Calculated properties

Al1 Ni1 [Pm-3m] (in compression along [100], other stresses relaxed) was studied in DFT (r2SCAN), where its Ni–Ni distance for the most elongated neighbor pair under 0% compressive strain equals 2.860 Å, its Ni–Ni distance for the most elongated neighbor pair under 0.8% compressive strain equals 2.869 Å, its Ni–Ni distance for the most elongated neighbor pair under 2% compressive strain equals 2.883 Å, its Ni–Ni distance for the most elongated neighbor pair under 4% compressive strain equals 2.905 Å, its Ni–Ni distance for the most elongated neighbor pair under 6% compressive strain equals 2.928 Å and its Ni–Ni distance for the most elongated neighbor pair under 8% compressive strain equals 2.952 Å. Within DFT (r2SCAN), Ni1 Si1 [Pnma] (MnP-type structure, axes b < a < c, in biaxial tension in (010), equal strains in the plane, free along its normal) is found to have a Ni–Ni bond length (most elongated bond, biaxial strain ε = 0%) of 2.644 Å, a Ni–Ni bond length (most elongated bond, biaxial strain ε = 0.8%) of 2.664 Å, a Ni–Ni bond length (most elongated bond, biaxial strain ε = 2%) of 2.694 Å, a Ni–Ni bond length (most elongated bond, biaxial strain ε = 2.5%) of 2.707 Å, a Ni–Ni bond length (most elongated bond, biaxial strain ε = 2.8%) of 2.713 Å and a Ni–Ni bond length (most elongated bond, biaxial strain ε = 3%) of 2.720 Å. Within DFT (PBEsol), Ni [Fm-3m] (in shear on (111) along [11-2], other stresses relaxed) is found to have an interatomic distance of the Ni-Ni neighbours stretched most by the load at 14% strain in shear of 2.618 Å, an interatomic distance of the Ni-Ni neighbours stretched most by the load at 15.8% strain in shear of 2.641 Å and an interatomic distance of the Ni-Ni neighbours stretched most by the load at 17.5% strain in shear of 2.666 Å.